Computed values

Calculations on orthorhombic HfZrIn (space group Ima2) with PET-OMAD-S (machine-learned potential) yield a mean atomic volume of 22.1 A^3/atom. With PET-MAD-S 1.6 (machine-learned potential), we obtain for tetragonal ordered Si0.5Ge0.5O2 (space group I41md) a mean atomic volume of 8.6 A^3/atom.